Within HSE06, trigonal ordered Cd0.5Zn0.5Se0.5Te0.5 (P3m1, no. 156) is found to have a volume of 29 Å3/atom.
Within PET-OMAD-S+D3(BJ) (machine-learned potential), WMoSe4 (Cm) (at 4 GPa) is found to have a volume of 18 Å3/atom.
CaBi2S2O2 (Cm) was studied in PBEsol, where its volume equals 23 Å3/atom.
tetragonal Mo4Ta (I4/m, no. 87) was studied in PBEsol, where its volume equals 16 Å3/atom.